formula  symmetry  theory  remark  energy of mixing from LaNiBi and LaPtBi in the F-43m structure [meV/atom]
La₄Ni₃PtBi₄  No. 215  revTPSS  doubtful: it includes the strain energy of another functional's geometry  8.913